According to r2SCAN on HSE06 geometries, C$_\text{N}$ in h-boron nitride (at the measured lattice, charge 0, spin 1/2, about D3h symmetry, nucleus: B with 3 N at 1.44 to 1.45 Å, 3.85 Å from the atom with the most spin, mean of 6 alike) has a nuclear quadrupole coupling constant of ¹¹B of 3.78 MHz and a net spin within the atom's Voronoi cell of 0.000 electrons.